Simulation summary

[HISS] PdPt3Si4 (space group Pm, no. 6): volume = 14.7 Å^3/atom
[PET-OMat-S (machine-learned potential)] Mn3CrAl4B4 (space group Cm): volume = 11.2 Å^3/atom